{"formula": "Ge3Si3C4", "sg": "No. 44", "case": "P-on-Ge substitution (PGe) (site 1 of 3), on 1 of 15 sublattice sites", "xc": "r2SCAN+rVV10+SOC", "density of states within about 0.4 eV of the Fermi level [states/eV per atom]": 0.153}
{"formula": "Al5P2As3", "sg": "No. 5", "case": "(100) facet, film thickness 4.4 Å", "xc": "HISS+SOC", "electron affinity [eV]": 4.57}
{"formula": "Nowotny–Juza lithium zinc arsenide", "case": "(110) facet, film thickness 12.5 Å", "xc": "hybrid DFT (HSE06)", "computed band gap [eV]": 1.58, "experiment": "bulk LiZnAs (F-43m): band gap 1.51 eV"}
{"formula": "NbPd2", "case": "(110) film, about 9 Å thick", "xc": "DFT (r2SCAN)", "work function [eV]": 4.71}